Simulation summary

compound, symmetry, system, method, shortest B-Pd distance [Å], shortest B-Si distance [Å]
Pd2Si (palladium silicide), "P-62m, No. 189", "B at an interstitial site (B_{i}), another low site, B next to 6 Pd and 2 Si, host Si displaced off the lattice sites, 1.06 Å from the nearest ideal Si site", r²SCAN, 2.17, 2.35